First-principles data

Formula  Space group  Method  Result
Ti3CrN4  C2/m  optB86b-vdW  near-Fermi-level density of states (DOS, window half-width ≈ 0.2 eV) 0.361 states/eV per atom; spin polarization near EF -31.68 %; max. atomic spin moment ms 1.479 μ_B
TiRh  P4/nmm  optB88-vdW  near-Fermi-level density of states (DOS, window half-width ≈ 0.2 eV) 1.121 states/eV per atom; mean magnitude of the group velocity on the Fermi surface 3.091 10⁵ m/s